DFT results

DFT-HSE06 gives tetragonal Sr3Ga2Se6 (space group I4/mmm) (remark: without LO-TO splitting) a highest phonon wavenumber at q = 0 (without LO–TO splitting) of 292 1/cm.
DFT-r2SCAN predicts that tetragonal Ba3LaC4 (space group I4/mmm) has a calculated density of 5.307 g/cm3, an average nearest-neighbour interatomic distance of 2.527 Å, a unit-cell parameter a of 5.959 Å, a c-axis length of 10.56 Å and a mean C-site bond distance (CN = 6) of 2.875 Å.
DFT-r2SCAN gives Y6AsPS4 (space group C2/m) an average nearest-neighbor distance around As (CN = 6) of 2.828 Å and an average nearest-neighbor distance around P (CN = 6) of 2.777 Å.
DFT-PBEsol predicts that tetragonal Zr2VC2N (space group I4/mmm) (in the Zr2TaC2N lattice) has a directionally averaged resistivity–mean free path product of 9.984 10⁻¹⁶ Ω m², a product of resistivity and electron mean free path in the ab plane of 10.49 10⁻¹⁶ Ω m² and a (ρλ)_c of 9.109 10⁻¹⁶ Ω m².
PET-MAD-S 1.6 (machine-learned potential) predicts that cubic MgTiAuPd (space group F-43m) has a V/N of 16.4 Å^3/atom.
MACE-MPA-0 (machine-learned potential) gives spinel CdIn2O4 (+1.2% (111) biaxial strain) a strain energy of 2.781 meV per atom and an average in-plane stress (σxx + σyy)/2 (tensile > 0) of 2.526 GPa.
DFT-HSE06 gives rhombohedral Y2Ga2AlSb5 (space group R3m) a theoretical energy gap of 0.90 eV.
DFT-PBEsol predicts that hexagonal HfZrCSb (space group P-6m2) has a V/N of 17.2 Å^3/atom.
DFT-HSE06 predicts that rhombohedral KRhF6 (space group R-3) (at 15 gigapascals) has a lowest zone-center optical phonon frequency (negative if imaginary) of -497.0 1/cm.
DFT-r2SCAN predicts that rhombohedral MgLu2CoO6 (space group R-3) has a formation enthalpy of -2.80 eV per atom.
r2SCAN+SOC gives orthorhombic In2TlAl2Sb5 (space group Imm2) a formation enthalpy of -0.18 eV per atom.
SevenNet-l3i5+D3(BJ) (machine-learned potential) gives monoclinic BaGeAs2O8 (space group C2/m) a V/N of 14.2 Å^3/atom.
vdW-DF2 gives orthorhombic MgCuAl (space group Imma) (at 10 gigapascals) a V/N of 14.9 Å^3/atom.
DFT (LDA) predicts that rock-salt ZrC (space group Fm-3m) (+1% uniaxial strain along [111]) has a DOS within ~0.2 eV of EF of 0.156 states/eV per atom and a Fermi-surface average of vF of 5.387 10⁵ m/s.
PET-OMAD-S (machine-learned potential) predicts that tetragonal Ba2AlGa3Te8 (space group P-42m) has a bulk modulus K of 23 GPa.
DFT-r2SCAN predicts that orthorhombic MnInSi (space group Pmmm) has a magnetization M of 0.00 μB per atom.